Calculated properties

r²SCAN predicts that the (110) surface of MnNiSn in F-43m (8.2 Å film) has a N(E) within ~0.2 eV of E_F of 0.439 states/eV per atom and a largest on-site spin moment of 4.118 μ_B.